Computed values

When ordered Sr$_2$Mg$_{0.5}$Zn$_{0.5}$B$_2$O$_6$ (No. 12) is calculated with RPBE (remark: doubtful: it includes the strain energy of another functional's geometry), the energy relative to the composition-weighted average of Sr$_2$MgB$_2$O$_6$ and Sr$_2$ZnB$_2$O$_6$ in their C2/m forms is 1.593 meV per atom.